Formula & Case & Theory & Remark & ⁷¹Ga NMR quadrupolar coupling parameter C_Q [MHz] \\
\hline
am-InGaZnO$_{4}$ & Ga atom (bonded to 5 O; 3.87 Å from the defect) at an O vacancy (charge 0; the missing O was bonded to 1 In, 1 Ga and 1 Zn; nearest metals In at 1.6 Å, Ga at 1.7 Å, Zn at 2.2 Å, Zn at 3.0 Å and Ga at 3.6 Å) & LAK on r²SCAN geometries & such values missed their lab check; a learned potential made the glass & -15.8 \\